DFT results

r²SCAN run on tetragonal In2S2Te (space group I41md, No. 109), P_S defect, 1 in every 12 substituted finished: substitution energy = 2.30 eV
r²SCAN run on YNi3Ga2 (space group P6/mmm), Ca substituting for Y (6-fold site), 1 in 6 finished: substitution energy = 0.47 eV
PBEsol run on rhombohedral Co2Si3V (space group R3m, No. 160), Ni_Co defect (next to 7 Si and 1 V), 1 in every 8 substituted finished: substitution energy = -0.08 eV
PBEsol run on rhombohedral Ta4W3 (space group R-3m, No. 166), Sc_Ta defect (next to 5 Ta and 3 W), 1 in every 16 substituted finished: substitution energy = 1.03 eV
r²SCAN run on Hf2Pt2Se3Te5 (space group P1), V substituting for Pt (site 2 of 2), 1 in 4 (remark: doubtful: it includes the strain energy of another functional's geometry) finished: substitution energy = -0.21 eV
AM05 run on A15 V3Sn (space group Pm-3n), Ag substituting for V, 1 in 24 (remark: doubtful: it includes the strain energy of another functional's geometry) finished: substitution energy = 0.74 eV
BEEF-vdW run on tetragonal S4ScY4 (space group I4/m, No. 87), In_Sc defect, 1 in every 4 substituted (remark: doubtful: it includes the strain energy of another functional's geometry) finished: substitution energy = 1.89 eV
LDA run on tetragonal NO2SrTa (space group I4cm, No. 108), C_N defect, 1 in every 8 substituted (remark: doubtful: it includes the strain energy of another functional's geometry) finished: substitution energy = 5.24 eV
TM run on Ti5Te4 (space group I4/m), Hf substituting for Ti (7-fold site), 1 in 15 (remark: doubtful: it includes the strain energy of another functional's geometry) finished: substitution energy = 0.17 eV
r²SCAN+rVV10 run on orthorhombic O3SiZn (space group Ibam, No. 72), Ga_Si defect, 1 in every 8 substituted (remark: doubtful: it includes the strain energy of another functional's geometry) finished: substitution energy = 5.72 eV
r²SCAN+D3(BJ)-ATM run on AlSb (space group F-43m), Br substituting for Sb, 1 in 16 finished: substitution energy = 1.98 eV
PBEsol run on monoclinic BaC2 (space group C2/c, No. 15), Y_Ba defect, 1 in every 8 substituted (remark: doubtful: the cell isn't fully relaxed) finished: substitution energy = -0.65 eV
r²SCAN run on cubic KO3Ta (space group Pm-3m, No. 221), Sn_Ta defect, 1 in every 8 substituted finished: substitution energy = 6.87 eV
PBEsol run on monoclinic Pb5Se2Sn2Te5 (space group Cm, No. 8), Al_Sn defect (next to 3 Se and 3 Te), 1 in every 6 substituted finished: substitution energy = 0.41 eV
HSE06 run on Fe5Al8 (space group I-43m), Co substituting for Al (11-fold site), 1 in 16 (remark: doubtful: it includes the strain energy of another functional's geometry) finished: substitution energy = -0.72 eV
r²SCAN run on tetragonal AgFeS2 (space group I-42d, No. 122), Cu_Ag defect, 1 in every 16 substituted finished: substitution energy = -0.25 eV
r²SCAN+D3(BJ) run on trigonal silver fulminate (AgCNO), Sb_C defect, 1 in every 6 substituted (remark: doubtful: it includes the strain energy of another functional's geometry) finished: substitution energy = 0.74 eV
MACE-MPA-0 (machine-learned potential) run on SrPbCdO2Cl2 (space group Cm), I substituting for Cl (next to 2 Cd and 2 Sr), 1 in 8 finished: substitution energy = 1.07 eV
r²SCAN+SOC run on tetragonal Ir5Sc4Y (space group P4/mmm, No. 123), Mg_Sc defect (8-fold site), 1 in every 16 substituted (remark: doubtful: it includes the strain energy of another functional's geometry) finished: substitution energy = 1.28 eV
HSE06 run on orthorhombic LaMg2Pt (space group Cmcm, No. 63), Li_Mg defect, 1 in every 12 substituted finished: substitution energy = 0.41 eV
PBEsol run on orthorhombic AgCu3Sb4Sr2 (space group C222, No. 21), Ba_Sr defect, 1 in every 6 substituted finished: substitution energy = -0.23 eV
r²SCAN+D4 run on Zn3N2 (space group Ia-3), Cd substituting for Zn, 1 in 24 (remark: doubtful: it includes the strain energy of another functional's geometry) finished: substitution energy = 1.13 eV
PBEsol run on CaFeNiSi2 (space group I-4m2), Zn substituting for Fe, 1 in 5 finished: substitution energy = 0.69 eV
r²SCAN+D3(BJ)+SOC run on 6R-TaS2 (space group R3m), F substituting for S (site 4 of 4), 1 in 16 (remark: doubtful: it includes the strain energy of another functional's geometry) finished: substitution energy = -1.70 eV
r²SCAN run on A15 GeNb3 (space group Pm-3n, No. 223), Fe_Nb defect, 1 in every 24 substituted finished: substitution energy = 0.88 eV
rev-vdW-DF2 run on tetragonal BaCaNi2Si2 (space group P4mm, No. 99), Lu_Ba defect, 1 in every 4 substituted (remark: doubtful: it includes the strain energy of another functional's geometry) finished: substitution energy = -0.26 eV
mBEEF run on triclinic BiN9 (space group P-1, No. 2), C_N defect (site 1 of 9), 1 in every 36 substituted (remark: doubtful: it includes the strain energy of another functional's geometry) finished: substitution energy = 1.96 eV
r²SCAN+SOC run on tetragonal Al4Ir3La2Pd (space group P-4m2, No. 115), Cd_Pd defect, 1 in every 4 substituted (remark: doubtful: it includes the strain energy of another functional's geometry) finished: substitution energy = 2.00 eV
HSE06 run on CaTi2O4 (space group Cmcm), Mg substituting for Ca, 1 in 6 finished: substitution energy = 1.38 eV
MACE-MPA-0+D3(BJ) (machine-learned potential) run on monoclinic N4Si2Sn (space group Cc, No. 9), C_N defect (site 2 of 4), 1 in every 16 substituted finished: substitution energy = 2.46 eV
r²SCAN run on tetragonal AgAuCuPd (space group P4mm, No. 99), Hg_Au defect, 1 in every 8 substituted finished: substitution energy = 0.36 eV
MACE-MPA-0 (machine-learned potential) run on rhombohedral Cd7Se5Te2 (space group R3m, No. 160), In_Cd defect (site 7 of 7), 1 in every 21 substituted finished: substitution energy = 0.61 eV